Calculated properties

| Compound | Symmetry | Theory | Shear modulus [GPa] | Young's modulus [GPa] |
|---|---|---|---|---|
| Ba5Nb3O12F | P63/m, no. 176 | r2SCAN+rVV10 | 25 | 67 |
| Co8(PO4)4BrF3 | P1 | r2SCAN+U | 49 | 131 |